DFT results

[transition-state theory on optB88-vdW//r2SCAN+rVV10 (no better than guessing on published processes)] bare TiN(100) versus amorphous SiO₂ with 4.1 OH per nm², initial uptake of bis(cyclopentadienyl)ruthenium after the inhibitor ethanol (100 Pa; a layer with a one-molecule gap in each cell wherever it stays), partial pressure of the precursor: 10 Pa (remark: r2SCAN+rVV10 missed its lab check on sticking probabilities; first steps on ideal surfaces, not a film's selectivity; one patch of a glass that a learned potential made; the limits are for a further step that takes 1 s or no time; the slab has a lower form; this approach missed its lab check on selectivity; uptake on TiN(100) may be too low): lower-bound log₁₀ uptake-rate ratio, TiN(100)/SiO₂, at 150 °C = -20.3, lower-bound log₁₀ uptake-rate ratio, TiN(100)/SiO₂, at 250 °C = -19.6, lower-bound log₁₀ uptake-rate ratio, TiN(100)/SiO₂, at 350 °C = -19.1, log10(r_TiN(100)/r_SiO₂) upper bound (150 °C) = -8.8, log10(r_TiN(100)/r_SiO₂) upper bound (250 °C) = -7.9, log10(r_TiN(100)/r_SiO₂) upper bound (350 °C) = -7.3